Calculated properties

transition-state theory on RPBE//r2SCAN+rVV10 gives the etch step *PtBr + *Br → PtBr2(g) (the Pt is an adatom, and takes Br from the terrace) on Pt(111) with 3.7 Br/nm² on the terrace (1.07 nm² slab cell) (remark: not checked against measurements; its electronic state is in doubt; other bonds change too; the products lie above the transition state; the saddle may be that of another motion) a log10[k(25 °C)/s⁻¹] for crossing the barrier of 9.9, a log10[k(250 °C)/s⁻¹] for crossing the barrier of 11.0 and a log10[k(600 °C)/s⁻¹] for crossing the barrier of 11.6.

ωB97X-D3(BJ) gives gaseous Rh(MeCp)(C4H6)⁻ (doublet, rearranged, anion of: (butadiene)(methylcyclopentadienyl)rhodium) (remark: the ion is at best metastable) a Rh partial atomic charge (Hirshfeld) of 0.19 e and an integrated spin density on the Rh atom (Hirshfeld partitioning) of 0.81.

PBE0-D3(BJ)//ωB97X-D3(BJ) predicts that dissociative electron attachment to gas-phase SiHClBr yielding H⁻ and SiClBr (remark: not checked against measurements) has a thermochemical threshold at 0 K of 1.49 eV.

DFT (PBEsol) predicts that the (3 2 -3) free surface of tungsten disilicide (C11b structure, unreconstructed, vicinal to (110)) (remark: not checked against measurements) has a γ<sub>surf</sub> of 2.76 J/m^2.

LAK on r2SCAN geometries gives a Ga atom (bonded to 4 O; 3.69 Å from the defect) at an O vacancy holding one H (charge +1; as H on metal; the missing O was bonded to 1 Ga and 2 Zn; nearest metals Ga at 1.5 Å, Zn at 2.0 Å, Zn at 2.6 Å, Ga at 2.9 Å and Ga at 2.9 Å) in a-InGaZnO<sub>4</sub> (cooling rate 3 K/ps) (remark: such values missed their lab check; a learned potential made the glass; includes a lasting rearrangement of the glass; the sign means little, as η is near 1) a C_Q (e²qQ/h) of ⁷¹Ga of -9.8 MHz.

PBEsol on HSE06 geometries predicts that Zn on Si's site in 4H-SiC [P63mc] (4H polytype, charge 0, spin 1, on the hexagonal site of Si, about Cs symmetry, nucleus: Si with 4 C at 1.85 to 1.89 Å, 1.85 Å from the atom with the most spin, mean of 2 alike) has a net spin within the atom's Voronoi cell of 0.009 electrons.

DFT (PBEsol) predicts that N at the coincidence interface of Cu(111) with Ta-terminated WC-type TaN(0001) (one solute atom per 0.66 nm², matched at 4:3 surface cells, rotated by 30°, TaN strained by -0.6% and -0.6%) (remark: not checked against measurements; an idealized interface, with no sites tried inside the TaN) has a lowest segregation energy, referenced to an interstitial site in bulk Cu (negative values favour segregation) of -2.70 eV.

hybrid DFT (HSE06) gives a Fe interstitial defect in zinc-blende SiGe [F-43m] (an ordered alloy, charge 0, spin 1, about Td symmetry, nucleus: Si with 4 Ge at 2.40 to 2.42 Å and 1 Fe at 2.42 Å, 2.42 Å from the atom with the most spin, mean of 4 alike) a net spin within the atom's Voronoi cell of 0.001 electrons, a s-orbital spin population in the atom's PAW sphere of -0.001 electrons, a p-orbital spin population in the atom's PAW sphere of 0.009 electrons and an atomic d spin population ρ<sub>d</sub> (PAW sphere) of -0.006 electrons.

hybrid DFT (HSE06) predicts that an Al atom (bonded to 4 O at 1.79 to 1.84 Å; 2.2 Å from the defect's centre; 4.6 Å into the amorphous Al2O3 from the interface) at an O vacancy (charge +2; 4.5 Å into the amorphous Al2O3 from the interface) in a stack of Al<sub>2</sub>O<sub>3</sub>/In<sub>0.5</sub>Ga<sub>0.5</sub>As(001) stack (cation-terminated substrate) (remark: one small model of the interface; the alloy is an ordered stand-in) has a ground-state Al partial charge from intrinsic atomic orbitals of 1.37 e.

RPBE-D3//r2SCAN+rVV10 gives 2,2,6,6-tetramethyl-3,5-heptanedione (enol) adsorbed on hydroxylated monoclinic ZrO2(-111), with 4.5 bridging OH per nm² (coverage 0.56 per nm², reacted: split into C11H19O2 (on Zr) and H (on O), 1 O-H bond opened) (remark: not checked against measurements; other products may be lower) an energy change on reactive adsorption of the gas-phase molecule (negative if exothermic) of -1.59 eV.

ωB97M-V//ωB97X-D3(BJ) gives the gas-phase dissociation RuMe(CO)2⁺ → RuMe(CO) + CO⁺ (remark: not checked against measurements) a ΔE<sub>diss</sub>(0 K) of 8.62 eV.

ωB97M-V/SMD//B3LYP-D4 predicts that the transition state in the aqueous cleavage of the Ga-Sb bond of GaCl2(H2O)-SbH2 (a cluster model of GaSb) by H3PO4 (3 further explicit waters, etchant at 1 mol/L, direct path with no adduct; at this point: Ga-O forms, Ga-Sb breaks and 2 H transfers) has a Ga-Sb WBO (bond to leaving group) of 0.84, an IAO net charge q(Ga) of the central atom of 0.75 e, an intrinsic atomic orbital (IAO) charge of the departing antimony of 0.44 e and a WBI of the forming Ga–O bond of 0.39.

ωB97M-V/SMD//B3LYP-D4 gives the reaction H<sub>2</sub>O + Ge(OH)(GeH<sub>3</sub>)<sub>2</sub>(SiH<sub>3</sub>) → GeH<sub>4</sub> + Ge(OH)<sub>2</sub>(GeH<sub>3</sub>)(SiH<sub>3</sub>) in aqueous solution (purely implicit solvation in pure water, undissociated molecules at 1 M) (remark: checked against only a few measurements) a Δ<sub>r</sub>G(25 °C) of -11.8 kJ mol⁻¹ and a ΔE<sub>rxn</sub> (electronic) of 7.2 kJ mol⁻¹.

ωB97M-V without VV10//ωB97X-D3(BJ) predicts that gaseous NbCl4(NCO) (name: tetrachloro(isocyanato)niobium) (remark: not checked against measurements) has an isotropic static electronic polarizability of 19.7 Å³.

ωB97M-V//ωB97X-D3(BJ) gives the gas-phase dissociative ionization e⁻ + SnMe(vinyl) → Sn(vinyl) + CH3⁺ + 2 e⁻ (remark: not checked against measurements) a thermochemical threshold at 0 K of 12.13 eV.

r2SCAN+rVV10 predicts that Cl<sub>2</sub>/MgO(100), clean surface (intact molecule, surface coverage 0.71 nm^-2) (remark: not checked against measurements) has an energy of adsorption, negative when adsorption is favorable of -0.75 eV.

transition-state theory on optB88-vdW//r2SCAN+rVV10 predicts that the reaction N-H* + Hf(NMe2)4 → N-Hf(NMe2)3* + HNMe2 (Hf(NMe2)4 = tetrakis(dimethylamido)hafnium) at a full inhibitor layer of CF3COOH (bound by CF3COOH + NH2* → C2O2F3* + NH3; 3.4 per nm²) on amorphous Si<sub>3</sub>N<sub>4</sub>, surface groups: 4.3 NH<sub>2</sub>/nm² + 4.3 NH/nm² (lateral cell area 1.16 nm², under 10 Pa of gas) (remark: not checked against measurements; its edge-sharing tetrahedra may be unusually reactive; one patch of a glass that a learned potential made; the slab has a lower form; with estimated vibrations) has an Arrhenius activation energy of the reaction from the adsorbed state at 250 °C of 1.45 eV, a log10 of the rate constant from the adsorbed state in s⁻¹ at 250 °C of -4.7 and a log10 of the reactive sticking coefficient at 250 °C of -14.6.

harmonic transition-state theory on rev-vdW-DF2 gives the dissociation of Al(CH<sub>3</sub>CH(CH<sub>2</sub>)CH<sub>3</sub>)3I* into Al(CH<sub>3</sub>CH(CH<sub>2</sub>)CH<sub>3</sub>)2I* and CH<sub>3</sub>CH(CH<sub>2</sub>)CH<sub>3</sub>* on Al-terminated Al<sub>3</sub>Ti(110) (remark: this method missed its lab check on barriers) a log10 of the forward rate constant in s⁻¹ at 200 °C of 2.2, a log10 of the forward rate constant in s⁻¹ at 300 °C of 3.9, a log10 of the forward rate constant in s⁻¹ at 400 °C of 5.0 and a 300 °C reverse rate constant per site at unit coverages, log10(k/s⁻¹) of 1.0.

PBE0-D3(BJ) gives gaseous ScCl2(NHtBu) a Sc-L bond length (L bound through Cl) of 2.308 angstrom, a Sc-L bond length (L bound through N) of 1.938 angstrom, an IAO net atomic charge on the central scandium atom of 1.31 e and a Bader charge of the central Sc atom of 1.99 e.

DFT-LDA predicts that polar orthorhombic (Pca21) ZrO2 with Ta on 6.25% of the cation sites and N on 3.12% of the anion sites (stress-free, one quasi-random Zr30Ta2O62N2 cell) has an average clamped static dielectric constant of 25.2, a static dielectric constant along the long a axis at fixed strain of 21.7, a clamped static relative permittivity along b of 27.4 and a low-frequency dielectric constant along [001], the polar axis, at constant strain of 26.7.

DFT (PBEsol) gives the band of the Hf-O stretch of OH bonded to two Hf (mixed with the skeletal bend at Hf bonded to three Cl and three O; one mode per cell) at the reacting site after the step O-H* + HfCl4 → O-HfCl3* + HCl on OH-covered monoclinic HfO<sub>2</sub>(-111) (2.3 terminal OH nm⁻², 2.3 bridging OH nm⁻²) (1.3 nm² per periodic cell) (remark: such values missed their lab check in r2SCAN+rVV10; the product may have lower forms; less sure, as it couples to atoms that were held) a harm. freq. of 425 1/cm.

DFT (r2SCAN) gives a random substitutional Al<sub>0.833</sub>Mg<sub>0.167</sub> alloy with the fcc structure a mean QTAIM (Bader) charge of Al of -0.30 e and a mean QTAIM (Bader) charge of Mg of 1.51 e.

DFT (r2SCAN) gives an O atom (bonded to 1 In and 2 Ga at 1.83 to 2.08 Å) in amorphous In-Ga-Zn-O (In:Ga:Zn = 1:2:1) (pristine, quenched model 4) (remark: such values missed their lab check; a learned potential made the glass) an oxygen-17 quadrupolar coupling C_Q of 5.89 MHz and a quadrupole asymmetry parameter η of 0.26.

r2SCAN+rVV10 predicts that the ligand transfer F* + AlCl(CH3)2 → Cl* + AlF(CH3)2, which hands Cl to a top Ca atom (originally bonded to 7 F) on CaF2(111) (1.52 nm² cell) (remark: not checked against measurements) has an E<sub>ads</sub> before reaction (negative = bound) of -1.84 eV, an energy of reaction between the separated reactants and the separated products of -0.41 eV, a final-state energy before desorption, relative to the separated reactants of -2.30 eV and a ΔE<sub>des</sub> of the gaseous product of 1.90 eV.